Calculated properties

Calculations on α-cristobalite SiO2(101) with 4.9 single silanols per nm², after replacing 4.9 OH per nm² by Cl (1.63 nm² cell) with HSE06//r2SCAN+rVV10 yield a highest occupied level of the slab (relative to vacuum) of -9.26 eV and a lowest unoccupied level of the slab (relative to vacuum) of -1.52 eV.